Formula; Symmetry; System; Theory; Remark; Result
(101) surface of α-cristobalite SiO2 with a single-silanol density of 4.9 nm⁻²; -; "surface O atom (bonded to H and Si, and to Co of the adsorbate; level with the adsorbate-free surface's top heavy atom) beside the adsorbed product of the step O-Co(C5H5)* + HCOOH → O-Co(O2CH)* + CpH (earlier: CoCp2 binds at O-H and loses Cp as CpH), coverage 0.61 × 10¹⁴ cm⁻²"; PBEsol ΔSCF on r2SCAN+rVV10 geometries; "its lab check passed, but had no case like this; the product may have lower forms"; "EB(O 1s) (adsorbate-free surface E_vac = 0, calibrated to one experimental line) 539.47 eV; XPS chemical shift of O 1s from the substrate component 1.53 eV"
amorphous In-Ga-Zn oxide (In:Ga:Zn = 4:1:1); -; "In atom (neighbours O at 2.07, 2.13, 2.17, 2.18, 2.33 and 2.45 Å; nearest metal Ga at 3.00 Å; 3.94 Å from the defect) at interstitial H (charge +1; as a hydroxyl; nearest metals Ga at 2.3 Å, Ga at 2.6 Å, In at 2.7 Å, Zn at 3.2 Å and In at 3.2 Å)"; r2SCAN ΔSCF; "not checked against measurements; a learned potential made the glass; without the cell's charged background, about 0.2 eV higher per unit of positive charge"; ΔEB(In 3d) with respect to the pristine-film In average 0.28 eV
MoOBr3 adsorbed on Si-terminated Mo5Si3(110); -; -; detailed balance with unit sticking on RPBE//rev-vdW-DF2; the same calculation in rev-vdW-DF2 missed its lab check on binding energies; "log10 of the thermal desorption rate constant k_des in s⁻¹ at 200 °C 1.7; log10 of the thermal desorption rate constant k_des in s⁻¹ at 300 °C 4.8; log10 of the thermal desorption rate constant k_des in s⁻¹ at 400 °C 7.0"
amorphous phase of In-Ga-Zn-O with 1:2:1 cation stoichiometry; -; "Ga atom (bonded to 5 O; 3.37 Å from the defect) at an O vacancy with one H 3.9 Å away (charge -1; as H on metal; the missing O was bonded to 2 Ga and 1 Zn; the metals nearest to the vacant site are Ga at 1.3 Å, Ga at 2.1 Å, In at 2.1 Å, Ga at 3.3 Å and Ga at 3.4 Å)"; LAK on r2SCAN geometries; "such values missed their lab check; a learned potential made the glass; metals trap two of the electrons, and in HSE06 such forms are almost never as stable as charge +1; the sign means little, as η is near 1"; ⁷¹Ga quadrupole coupling constant (C_Q) -18.3 MHz
alpha-Al2O3; R-3c; C on O's site next to La on Al's site, charge +1, spin 1/2, about C1 symmetry, nucleus: Al with 6 O at 1.83 to 2.03 Å, 2.53 Å from the atom with the most spin; DD-PBE0 on HSE06 geometries; "this charge is never the stable one; the sign means little, as η is near 1"; ²⁷Al quadrupolar coupling constant 2.15 MHz
clean rutile GeO2(110); -; ordered monolayer of the phosphonic acid C18H39O3P (R-PO(OH)2 → RPO3H* + H*, R = octadecyl, H* on a surface anion); rev-vdW-DF2; "not checked against measurements; sensitive to the slab's thickness; a small difference, which magnifies errors; at one density or more, protons moved, so the layer isn't quite the equation's product"; differential reaction energy per molecule from 2.80 to 3.74 molecules/nm² (negative = favorable) -3.0 eV
near-interface N vacancy in Al2SiO5/GaN(0001); -; 0.8 Å into GaN from interface 2, N-polarity (000-1) face of GaN touching Al2SiO5, 3 bonds to Ga and 1 to Si; hybrid DFT (HSE06); "one site in one model; this method missed its lab check"; isotropic part of the 69Ga hyperfine tensor at the atom with the largest spin, charge state 0 2210.9 MHz
reaction RuH* + H* → Ru* + H2* on Al/Ru-terminated RuAl(110); -; -; harmonic transition-state theory on optB88-vdW//rev-vdW-DF2; "the same calculation in rev-vdW-DF2 missed its lab check on barriers; the path's real top is probably higher; only an estimate, as no saddle converged"; "log10(kf/s⁻¹) at 200 °C, per site at unit coverages 2.6; log10(kf/s⁻¹) at 300 °C, per site at unit coverages 4.4; log10(kf/s⁻¹) at 400 °C, per site at unit coverages 5.7; log10 of the reverse reaction rate per site in s⁻¹ at unit coverages and 300 °C 5.7"
an O vacancy in amorphous In-Ga-Zn oxide (In:Ga:Zn = 2:1:2); -; 161-atom sample no. 1; DD-PBE0; "a learned potential made the glass; not checked against measurements; corrected for the glass's own relaxation"; long-range diffusion barrier relative to the most stable site, q = +2 1.63 eV
low-density non-crystalline InGaZnO4 (mass density 5.24 g/cm³); -; metal atom (of those within 4 Å) whose 1s level changes most at an O vacancy (charge +2); r2SCAN ΔSCF; "not checked against measurements; a learned potential made the glass; without the cell's charged background, about 0.2 eV higher per unit of positive charge; some sites include a lasting rearrangement of the glass"; "mean Ga 2p core-level binding-energy shift over 8 Ga sites (relative to the Ga mean in the defect-free film) 0.50 eV; ΔEB(Ga 2p) relative to the Ga average in the defect-free film (minimum of 8 Ga sites) -0.56 eV; maximum ΔEB(Ga 2p) over 8 Ga-occupied sites, referenced to the mean for Ga in the defect-free film 1.62 eV"
HfC; No. 225; [100] tensile deformation with full transverse and shear relaxation; DFT (r2SCAN); past the first instability in r2SCAN; "min. Hf-C distance at max. stress (neighbors defined at zero strain) 2.27 Å; longest Hf-C distance at maximum stress among pairs that are neighbours in the undeformed lattice 2.78 Å"
thermal ALD of Ru on Ru(10-11) using Ru(acac)3 and O3; -; doses: 10 Pa for 2 s then 100 Pa for 10 s, with 5 s purges, acac: acetylacetonate; a mean-field microkinetic model on optB88-vdW//rev-vdW-DF2 (worse than guessing on published processes); "this model missed its lab check; the precursor already loosens a ligand as it lands; the model has no sink for the precursor's carbon, so any that stays limits growth; saturation is unsure, as dense layers rebuild the surface"; lower limit of the ALD temperature window (scanned from 50 to 400 °C) 175 °C
sublimation Bi2(Et)4(s) → Bi2(Et)4(g); -; P21/c molecular crystal with 2 formula units in the primitive unit cell; rev-vdW-DF2; "this method missed its lab check on differences between like compounds; this functional's sublimation energies depend on the pseudopotentials"; "sublimation energy at 0 K without ZPE 99.9 kJ mol⁻¹; ΔH_sub(298 K) 96.2 kJ mol⁻¹; static sublimation energy without molecular relaxation 103.7 kJ mol⁻¹; energy change on relaxing an isolated molecule from its crystal geometry -3.9 kJ mol⁻¹"
β-phase Si3N4 (0001) surface with areal densities of 6.0 OH/nm² and 6.0 NH/nm²; -; band of the N-H stretch of hydrogen-bonded NH bonded to two Si (one mode per cell) at the reacting site before the step O-H* + SiMe3(NMe2) → O-SiMe3* + HNMe2, 1.5 nm² per periodic cell; r2SCAN+rVV10; -; "mean internuclear distance r of the bonds taking part in the stretch 1.021 Å; longitudinal interatomic force constant (Cartesian IFC) of the bond 38.5 eV/Å²; HB length (H...O) 2.20 Å"
the gas-phase protolysis RuClF(CO)3 + HF → RuF2(CO)3 + HCl; -; -; ωB97X-D3(BJ); -; "interatomic distance R(H-Cl) of the newly created bond in the second product 1.28 Å; MBO of the newly formed H–Cl bond in product 2 0.99"
3C-GaP; -; Li(Ga) center, charge -1, spin 1/2, about C3v symmetry, nucleus: Li with 4 P at 2.33 to 2.54 Å, part of the defect, 2.54 Å from the atom with the most spin; r2SCAN on HSE06 geometries; -; "⁷Li isotropic hyperfine coupling constant -6.59 MHz; ⁷Li dipolar hyperfine coupling T (A∥ = a_iso + 2T) 1.74 MHz; ⁷Li quadrupolar coupling constant CQ -0.15 MHz; spin density integrated over the atom's Voronoi cell 0.048 electrons"
Pca2₁ ZrO2 with Sc on 3.12% and V on 3.12% of the cation sites; -; zero external stress, one special quasi-random Zr30ScVO64 cell, domain-wall-free switching with interchange of the spacer and polar layers; HSE06 on r2SCAN+rVV10 geometries; not checked against measurements; switching barrier Eb 27.6 meV per formula unit
Co substituting for Ti at the (113) twin boundary in C54 TiSi2; -; one solute atom per 0.72 nm², with a the shortest axis and c the longest; DFT (r2SCAN); "not checked against measurements; the fracture surfaces are metastable"; "Rice-Wang ΔW_sep per solute, most favorable free-surface site on either side of the fracture (< 0 embrittling) 0.00 eV; change in work of separation per unit area (solute at its most stable site on either fracture surface) 0.00 J m⁻²; free surface segregation energy E_seg (bulk TiSi2 substitutional reference, solute in its lowest-energy site on either fracture surface, exothermic negative) -1.83 eV"
nitrogen substituting for oxygen together with added fluorine near the amorphous HfO2/amorphous In2O3 interface; -; z = 0.6 Å into amorphous In2O3, with z = 0 at interface 1; DFT (r2SCAN); "one site in one model; includes a wider rearrangement of the stack; an unsure charge correction; the defect moves or rebonds away from this site; its depth differs with its charge; not checked against measurements"; "F binding energy with EF at the valence band edge of a-In2O3 (free-atom reference, positive = bound) 3.15 eV; binding energy of F relative to a free F atom (positive if bound), Fermi level at midgap of amorphous In2O3 3.71 eV; binding energy of F relative to a free F atom (positive if bound), Fermi level at the CBM of amorphous In2O3 4.27 eV"
Al2O3 film on the Si(001) substrate; -; "Si atom (bonded to 2 O at 1.70 to 1.80 Å and 2 Si at 2.41 to 2.44 Å; 0.0 Å from the defect's centre; 0.1 Å into the Si from the interface) at a Si dangling bond (backed by two Si and one O) (charge +1; 0.1 Å into the Si from the interface) in a stack"; hybrid DFT (HSE06); one small model of the interface; Si IAO charge (ground state) 0.97 e
wurtzite GaN; -; Sc(Ga)–F(i) center, net spin moment: 0 μB for charge +1, 1 μB for charge 0; DD-r2SCAN; "the same atoms are lower as another defect; one charge is never the lowest (negative U)"; "ΔQ (+1/0) 6.10 amu^½ Å; largest atomic displacement between the +1 and 0 charge states 1.22 Å"
ordered Ga₀.₅Al₀.₅Sb; No. 115; Bi substitutional on Al, alloy with ordered site occupancies; r2SCAN+rVV10 with HSE06 band edges; a charge may not be stable; q_max (stable charge states) 2 e
180° wall with an (010) wall plane in the polar o-phase (Pca2_1) of Hf0.944La0.028Ta0.028O2; -; tetragonal mode unchanged in sign across the wall, no offset between polar layers, one random occupation of a 216-site cell; r2SCAN on r2SCAN+rVV10 geometries; "not checked against measurements; its three steps pass no Ta"; mean barrier for the wall to move one step, held flat, with oxygen staying in its cation tetrahedron 76 mJ/m²
bare (11-20) face of 4H-SiC; -; "C atom (in C2H5; bonded to 3 H and C) of reacted ZnEt2 (split into C2H5Zn (on C and Si) and C2H5 (on Si)), coverage 0.93 × 10¹⁴ cm⁻²"; HSE06 ΔSCF on r2SCAN+rVV10 geometries; "not checked against measurements; other products may be lower"; ΔBE(C 1s) relative to the C bonded to 3 H and C in gaseous diethylzinc -0.11 eV
Pca2₁ HfO2 with Sc on 9.38% and V on 9.38% of the cation sites; -; σ = 0, Hf26Sc3V3O64 SQS (one configuration), monodomain, direction 1 = longest axis, direction 3 = +P defined from the fluorite structure; DFT (LDA); "not checked against measurements; functionals disagree widely"; piezoelectric tensor component e33 -1.33 C/m2
cubic BAs; -; P(i) center, in the q = -1 charge state; r2SCAN + T-matrix; not checked against measurements; ν_res, lowest resonant scattering frequency of phonons, sharp or broad, from phase shifts 3.8 THz
V_O with H and F added, near the amorphous SiO2/amorphous InGaZnO4 interface; -; z = 1.2 Å into amorphous InGaZnO4, with z = 0 at interface 2; TASK; "one site in one model; one charge is only metastable; the glass itself may hold the carrier; the same calculation in HSE06 missed its lab check"; (+2/+1) charge transition level above the a-InGaZnO4 VBM 3.12 eV
zincblende AlAs; -; Sc(Al) center, charge 0, atom: As with 3 Al at 2.44 to 2.45 Å and 1 Sc at 2.60 Å, 2.6 Å from the defect; PBEsol ΔSCF on r2SCAN geometries; "such values missed their lab check; one k-point can split like atoms by about 0.3 eV"; As 3d core-electron binding energy shift (ΔCEBE) relative to the pristine lattice -0.22 eV
a free-standing (111) film of 6 cation layers cut from polar orthorhombic (Pca21) ZrO2; -; polar axis c, with 1 × (OH⁻ added on the positive face and H⁺ added on the negative face), doped with 1 La for Zr and 1 interstitial H per 46 Å² cell, dopants in the outermost cation layer at the polarization's negative face; PBEsol on r2SCAN+rVV10 geometries; "not checked against measurements; sensitive to the arrangement of H"; change in vacuum-level discontinuity on dopant incorporation (surface with positive polarization charge minus surface with negative polarization charge) 0.96 eV
beta-Ga2O3; -; Fe(Ga)–Si(Ga) center, charge +1, spin 5/2, on the Ga site with 4 O at a mean 1.84 Å and the Ga site with 6 O at a mean 2.00 Å, about Cs symmetry, nucleus: O with 1 Si at 1.65 Å and 1 Fe at 2.10 Å, 2.1 Å from the atom with the most spin; r2SCAN on HSE06 geometries; in a test radical the isotropic part was over 25% off the all-electron value; "¹⁷O Fermi contact term -11.0 MHz; ¹⁷O dipolar hyperfine coupling T (A∥ = a_iso + 2T) -2.54 MHz"
sinoite (Si2N2O); -; B(Si)–C(N) center, most favourable atomic arrangement for each defect charge; hybrid DFT (HSE06); not checked against measurements; "P_min (q = 0), lowest principal value of the elastic dipole tensor Pij (P > 0 for expansion) -25.8 eV; second-largest principal component of the elastic dipole tensor for charge state 0 (positive if the defect expands the lattice) -5.9 eV; highest principal component of the elastic dipole tensor, P_max (charge state 0, positive for expansion of the host) 3.0 eV"
anatase TiO2; I41/amd; vacancy of Ti, net spin 0 μB at charge -2 and 1 μB at charge -3, in a metastable form at charge -2; DFT (r2SCAN); "one charge is never the lowest (negative U); one vibration describes it poorly; from an extrapolated curve; such barriers missed their lab check, and real ones can be far lower"; classical barrier for electron capture at charge state -2 (configuration-coordinate diagram) 0.46 eV